r2SCAN+rVV10 gives rhombohedral Au3Sn2 (space group R-3m, rhombohedral) a bulk modulus of 88 GPa.
DFT (r2SCAN) predicts that YScNbN3 (space group P3m1) has a bulk modulus of 230 GPa.
DFT (r2SCAN) predicts that orthorhombic ordered Hg0.25Zn0.75O (space group Pmn21, orthorhombic) has a bulk modulus of 134 GPa.
DFT (r2SCAN) gives tetragonal Ti3N5 (space group P4/mmm, tetragonal) a bulk modulus of 203 GPa.
DFT (r2SCAN) gives orthorhombic La2Cu2O5 (space group Pbam, orthorhombic) a bulk modulus of 136 GPa.
DFT (r2SCAN) predicts that YZrONS (space group P-3m1) has a bulk modulus of 145 GPa.
DFT (PBEsol) predicts that tetragonal HfTaWB2 (space group P4/mbm, tetragonal) has a bulk modulus of 266 GPa.
r2SCAN+U predicts that TbCu3FeTi3O12 (space group R-3) has a bulk modulus of 226 GPa.
DFT (r2SCAN) predicts that cubic NaCaAg2 (space group Fm-3m, cubic) has a bulk modulus of 35 GPa.
r2SCAN+rVV10 gives InGe2SbTe6 (space group R3) a bulk modulus of 25 GPa.
DFT (r2SCAN) predicts that tetragonal Li2ZnGeS4 (space group I-4, tetragonal) has a bulk modulus of 46 GPa.
DFT (r2SCAN) predicts that rhombohedral LaSm2Th4N7 (space group R-3m, rhombohedral) has a bulk modulus of 166 GPa.